DFT-HSE06 predicts that an N dangling bond (backed by two Ga and one Al) with Se in place of the N near the interface of Al2O3 on Al0.25Ga0.75N(0001) (Al2O3/Al0.25Ga0.75N interface 2, nitrogen-polar (000-1) orientation of the Al0.25Ga0.75N, 1.3 Å into the Al0.25Ga0.75N) (remark: one site in one model; this method missed its lab check) has an isotropic hyperfine coupling constant A_iso of the 77Se nucleus with the most spin density, charge state +1 of 27.5 MHz.
harmonic transition-state theory on r²SCAN+rVV10//rev-vdW-DF2 gives the reaction Ru(CH2CHCHCH2)(PhEt)* → Ru(PhEt)* + CH2CHCHCH2* on Ru(10-15) precovered with 11.8 H per nm² (1.69 nm² cell, PhEt: ethylbenzene) (remark: the same calculation in rev-vdW-DF2 missed its lab check on clean surfaces' barriers; an adsorbate's ring lies on the surface, and has nearly left its metal; may be too fast, as any rise to the separated fragments isn't counted) a log10 k_f(200 °C) in s⁻¹ of 8.3, a log10 k_f(300 °C) in s⁻¹ of 9.2 and a log10 k_f(400 °C) in s⁻¹ of 9.8.
DFT-HSE06 predicts that monoclinic (P21/c) HfO2 with N on 1.56% of the anion sites and H on 1.56% of the anion sites (stress-free, Hf32O62NH cell) (remark: not checked against measurements) has a tr(ε_∞)/3 of 4.32.
ωB97M-V/SMD//B3LYP-D4 predicts that the aqueous cleavage of the Si-P bond of SiH2(OH)-PH2 (a cluster model of phosphorus-doped silicon) by OH⁻ with N(CH3)4⁺ (3 additional explicit water molecules, 1 M preassociated etchant, associative pathway) (remark: this method missed its lab check) has a largest free energy barrier at 25 °C measured from the reactants or any preceding minimum of 53.3 kJ mol⁻¹ and a log10(k_Eyring/s⁻¹) per bond at 25 °C with 1 mol/L pre-associated etchant of 3.5.
RPBE//rev-vdW-DF2 predicts that N2H4* → 2 NH2* at an Ir(211) surface covered beforehand by 1.6 (EtCp) per square nanometre (1.82 nm² of surface per periodic cell) has an activation energy from the adsorbed reactant of 0.12 eV and an activation barrier for the back reaction starting from separately adsorbed products of 2.63 eV.
DFT-r2SCAN predicts that c-BN:O (F-43m) with O_N on 6.25% of N sites, 5.3×10²¹ cm⁻³ (neutral dopants in a periodic supercell, undoped r2SCAN lattice parameters, without SOC) (remark: not checked against measurements; the mass is rough, as the band is strongly mixed) has a folding-corrected band slope dE/dk at the Fermi surface relative to the undoped band's of 0.99.
DFT-r2SCAN predicts that an N dangling bond (backed by three Ga) near the interface of SiO2 on the polar faces of GaN (0.9 Å into the GaN from interface 2, the N face, (000-1), of GaN against SiO2, total charge 0, reaction: N-H → bare N + H on a nearby anion) (remark: one path at one site in one model; the products have a lower arrangement; not checked against measurements) has an energy of the transition state relative to the final state of 0.13 eV and a reaction energy ΔE_r (E_FS − E_IS) of 0.96 eV.
rev-vdW-DF2 gives an ordered monolayer of the carboxylic acid C13H10O2 (R-COOH → RCOO* + ½ H2, R = biphenyl-4-yl) on pristine Ta(110) (grafting density 5.21 molecules/nm², 2 per simulation cell) (remark: not checked against measurements) a bare-substrate work function of 5.02 eV.
PBEsol on HSE06 geometries predicts that a vanadium substitutional on silicon in beta-trisilicon tetranitride (charge 0, spin 1/2, about Cs symmetry, nucleus: Si with 4 N at 1.71 to 1.74 Å, 2.96 Å from the atom with the most spin, mean of 2 alike) has a Voronoi atomic spin population ρ of 0.007 electrons.
TASK on r²SCAN geometries gives In-substituted 4H-SiC (P63mc, dopant concentration 3.8×10²⁰ cm⁻³, 0.781% of C positions) (periodically repeated neutral dopants, h site coordinated by 4 Si, r2SCAN lattice constants of the pristine host, site symmetry 3m, no SOC) (remark: not checked against measurements; another form is close in energy, and other methods may prefer it) a ΔE on doping of the lowest split CBM level (minority spin) of -0.083 eV, a minority-spin CB edge spectral weight in the lowest split component of 28 %, a change in energy with doping of the next-to-lowest level split from the bottom of the conduction band, for minority spin of 0.031 eV and a share of the conduction-band-edge spectral weight in its second-lowest split component (minority spin) of 66 %.
ωB97M-V//ωB97X-D3(BJ) gives the gas-phase dissociation YCp2(SiH3)⁻ → YCp(SiH3)⁻ + Cp (remark: not checked against measurements) a dissociation energy at 0 K of 4.40 eV.
DFT-HSE06 gives silver interstitial near the heterointerface of an amorphous Al2O3 film on amorphous InGa3Zn2O8 (d = 1.5 Å into a-InGa3Zn2O8 (interface 2), coordination 4 O for charge +3 and 3 O + 1 Zn for charge +1) (remark: one site in one model; the glass itself may hold the carrier; includes a wider rearrangement of the stack; the defect moves or rebonds away from this site; not converged with the cell's size; includes rebonding) an ε_vert(+2→+1) − E_VBM(a-InGa3Zn2O8) of 2.71 eV, an energy gained by relaxing the defect in charge state +1 from the geometry of charge state +2 of 1.90 eV and a ΔQ = (Σ m_i ΔR_i²)^½ between charge states +2 and +1 of 8.6 amu^½ Å.
binary-encounter-Bethe (BEB) theory on G0W0 levels//ωB97X-D3(BJ) gives gaseous CHFClBr (name: bromochlorofluoromethane) (remark: not checked against measurements) an electron-impact total ionization cross section (TICS) at 100 eV of 10.1 Å², an electron-impact total ionization cross section (TICS) at 200 eV of 8.12 Å², an electron-impact total ionization cross section (TICS) at 500 eV of 4.81 Å² and an electron-impact total ionization cross section (TICS) at 1000 eV of 2.92 Å².
DFT-r2SCAN predicts that Cr on La's site in hexagonal La2O3 (P-3m1) (net spin 1 μB at charge +2 and 2 μB at charge +1) (remark: this method missed its lab check) has a (2+/+) charge transition level above the VBM of 1.03 eV and a (2+/+) charge transition level below the CBM of 3.20 eV.
rev-vdW-DF2 gives Pb on N's site in free-standing monolayer h-BN (remark: depends on the cell's size; a lower bound, as the guest's own compounds aren't counted; not checked against measurements) a formation energy at q = 0 under boron-rich conditions with face-centered cubic lead as the Pb source of 6.05 eV and a formation energy at q = 0 under nitrogen-rich conditions with face-centered cubic lead as the Pb source of 8.60 eV.
DFT-HSE06 predicts that a gold substitutional on indium in bixbyite diindium trioxide (#206) (In site with O coordination number 6 and average bond distance 2.19 Å, supercell moment 1 μB for charge +1, 0 μB for charge 0, metastable atomic arrangement for charge +1) (remark: one charge is never the lowest (negative U)) has a ΔQ in the one-dimensional configuration coordinate diagram (+1/0) of 2.77 amu^½ Å and a maximum atomic displacement between charge states +1 and 0 of 0.27 Å.
ωB97M-V/SMD//B3LYP-D4 predicts that the second transition state in the aqueous cleavage of the Si-N bond of SiF3-N(SiH3)2 (a cluster model of silicon nitride) by acetic acid (3 further explicit waters, etchant at 1 mol/L, associative path; at this point: H transfer) has a bond order (Wiberg) of the Si–N linkage to the departing fragment of 0.74, an IAO-derived charge of the silicon center of 1.97 e and a partial charge on the leaving nitrogen from intrinsic atomic orbital analysis of -1.34 e.
PBEsol on HSE06 geometries predicts that Ag on Hf's site in HfZrO4 (Pc) (polar orthorhombic phase, Hf and Zr in alternate (001) planes, charge -2, spin 1/2, about C1 symmetry) has a total net spin on silver atoms of 0.44 electrons, a total net spin on hafnium atoms of 0.01 electrons, a total net spin on oxygen atoms of 0.54 electrons and a total net spin on zirconium atoms of 0.01 electrons.
r²SCAN with semicore states gives a Ga atom (bonded to 4 O at 1.81 to 1.89 Å) (the lower in coupling of 2 such) in amorphous Ga-Zn mixed oxide with a molar Ga-to-Zn ratio of 1:1 (defect-free, melt-quenched sample 6) (remark: such values missed their lab check; a learned potential made the glass) a ⁷¹Ga quadrupolar coupling constant C_Q of -22.9 MHz.
DFT-r2SCAN gives an O atom (bonded to 1 In and 2 Ga; 2.88 Å from the defect) at interstitial H (charge -1; as H on metal; nearest metals Ga at 1.8 Å, In at 2.1 Å, In at 2.4 Å, In at 3.3 Å and Ga at 3.5 Å) in amorphous In-Ga mixed oxide with a molar In-to-Ga ratio of 1:2 (remark: not checked against measurements; a learned potential made the glass; usually not the lowest form at this charge; includes a lasting rearrangement of the glass; without the cell's charged background, about 0.2 eV higher per unit of positive charge; with the core hole its sign may differ) a ΔE_B(O 1s, initial state) with respect to the pristine-film O average of -0.39 eV and an O 1s binding energy shift in the initial-state approximation, relative to the same atom without the defect of -0.16 eV.
DD-PBE0 on HSE06 geometries predicts that a hafnium substitutional on indium next to a lithium substitutional on zinc in monoclinic InGaZnO4 (indium gallium zinc oxide) (#10) (Ga and Zn ordered in rows, charge +1, spin 1/2, on the In site with 6 O at a mean 2.19 Å, about C1 symmetry, nucleus: Hf with 7 O at 2.05 to 2.36 Å, part of the defect, 4.34 Å from the atom with the most spin) has a Voronoi atomic spin population ρ of 0.000 electrons.
PBE0-D3(BJ)/SMD//B3LYP-D4 gives the aqueous cleavage of the Ge-Si bond of Ge(SiH3)3-SiH3 (a cluster model of SiGe) by HF with H3O⁺ (3 further explicit waters, etchant at 1 mol/L, its parts already together, direct path with no adduct) (remark: this method missed its lab check; a lower path may exist; ωB97M-V's barriers for Ge and SiGe are far above those from measured etch rates) a largest free energy barrier at 25 °C measured from the reactants or any preceding minimum of 201.2 kJ mol⁻¹ and a log10(k_Eyring/s⁻¹) per bond at 25 °C with 1 mol/L pre-associated etchant of -22.4.
LAK on r²SCAN geometries gives an H atom (of a hydroxyl; nearest O at 0.969 and 2.73 Å; its O has Ga at 1.88 Å (which has 4 O), Zn at 2.07 Å (4 O)) at interstitial H (charge -1; as a hydroxyl; nearest metals Ga at 2.4 Å, Zn at 2.6 Å, In at 3.0 Å, Ga at 3.1 Å and Ga at 3.5 Å) in a-InGaZnO (In:Ga:Zn = 1:2:1) (remark: such values missed their lab check, which had only other elements; a learned potential made the glass; it may ionize in a larger cell; metals trap two of the electrons, and in HSE06 such forms are almost never as stable as charge +1) a ²H quadrupole coupling constant C_Q of 0.296 MHz and a quadrupole asymmetry parameter η of 0.07.
r²SCAN+rVV10 gives hydroxylated monoclinic ZrO2 (001) surface with 7.5 bridging OH/nm², after uptake of 7.5 HCl/nm² (simulation cell with a 1.07 nm² cross-section parallel to the surface) (remark: a rebuilt layer, which a real surface needn't reach; from a provisional projection) a mean ICOHP per H–O bond, added H with 1 O neighbours of -8.56 eV and an ICOBI-derived mean bond order of H–O bonds formed by added H having 1 O in the first coordination shell of 0.68.